According to r²SCAN+rVV10, zirconium-doped wurtzite AlN (6.25% of the cation sites) with 2.08% compensating cation vacancies ((0001) film at +1% biaxial strain, one quasi-random Al44Zr3N48 cell) has a mean Bader charge on N atoms of -2.44 e.